Task: estimate the G0W0@ωB97X-D3(BJ)//ωB97X-D3(BJ) result for gaseous AlMe3(PH3) (name: trimethyl(phosphine)aluminium).
Answer: EB of occupied level 1 (numbered from the HOMO, degenerate levels grouped) 9.5 eV